Simulation summary

According to r2SCAN meta-GGA, O vacancy with 2 added F atoms near the amorphous Al2O3/amorphous InGaZn4O7 interface (2.2 Å into the amorphous InGaZn4O7 from interface 1) (remark: one site in one model; a lower structure may be missing; not checked against measurements) has an energy gained by binding 2 separate interstitial F atoms from 7.0 Å into a-InGaZn4O7 (positive if bound), E_F at the top of the a-InGaZn4O7 valence band of 1.71 eV and an E_b (positive = bound) vs. 2 isolated interstitial F atoms 7.0 Å into a-InGaZn4O7, E_F at midgap of a-InGaZn4O7 of 1.71 eV.